DFT results

At the r2SCAN+rVV10 level, a lone W adatom on the Ag-alloyed Cu(111) surface, with Ag in 25% of top-layer sites (remark: the added element's arrangement is assumed) shows an energy change on exchange with a surface atom of -1.421 eV.